Q: What does r2SCAN+rVV10 give for an N atom (in C10H24N3O3W; bonded to 2 C and W) of the adsorbed product of the step O-W(NtBu)2(NMe2)* + O3 → O-W(NtBu)2(NMeCH2-OOOH)* (earlier: W(NtBu)2(NMe2)2 binds at O-H and loses NMe2 as HNMe2) on (101) surface of α-cristobalite SiO₂ with a single-silanol density of 4.9 nm⁻² (θ = 0.61 nm⁻²) (remark: the product may have lower forms)?
A: The shortest N-C bond distance is 1.43 angstrom, the maximum N–C bond length is 1.47 angstrom, the N-W bond distance is 1.96 angstrom and the z coordinate relative to the highest non-hydrogen atom of the slab without adsorbate is 2.0 angstrom.

Task: estimate the r2SCAN+rVV10 result for an N atom (bonded to 2 C and Si, and to Hf of the surface) of intact adsorbed SiH2(NMe2)2 on monoclinic HfO₂(1̄11) hydroxylated to 2.3 bridged and 2.3 terminal OH groups/nm² (θ = 0.76 nm⁻²) (remark: a bond of the surface opens).
Answer: shortest N-C bond distance 1.48 angstrom, maximum N–C bond length 1.49 angstrom, N-Si bond distance 1.82 angstrom, interatomic distance of the N-Hf bond (adsorbate to substrate) 2.44 angstrom and z coordinate relative to the highest non-hydrogen atom of the slab without adsorbate 0.4 angstrom